Q: What does HSE06 give for Sr2AuSn intermetallic [#38]?
A: The volume per atom is 33.4 Å3/atom.

Q: What does HSE03 give for Ni3Al intermetallic [#65]?
A: The incompressibility is 190 GPa.
In experiments on Ni3Al (Pm-3m), the bulk modulus is 179 GPa (from single-crystal elastic moduli).

Task: estimate the HSE06 result for sodium aluminum selenide (NaAlSe2) [#122] (-0.8% strain applied along the [110] axis).
Answer: avg. transverse strain ε_T 0.386 %

Q: What does PET-OMat-S (machine-learned potential) give for copper telluride (CuTe5) [#65]?
A: The volume per atom is 33.0 Å3/atom.